Simulation summary

Crystal  Space group  Method  Remark  Alloy formation enthalpy from the R-3m parent compounds Hf2BO and Hf2NO [meV atom⁻¹]
Hf8B3NO4  R-3m  AM05  doubtful: it includes the strain energy of another functional's geometry  -34.09